First-principles data

ordered Ga0.5Al0.5Sb in Cm (+1.5% strain applied along the [010] axis) was studied in DFT-PBE, where its cell volume per atom equals 30.2 Å³/atom.